Q: What does LAK ΔSCF on r2SCAN geometries give for an O atom (neighbours In at 2.08 Å (which has 5 O), In at 2.11 Å (5 O), In at 2.14 Å (6 O)) in a-InGaZnO₄ (melt-quench model no. 4, without defects) (remark: not checked against measurements; a learned potential made the glass)?
A: The O 1s core-level shift (CLS) from the mean O binding energy in the pristine film is -0.60 eV.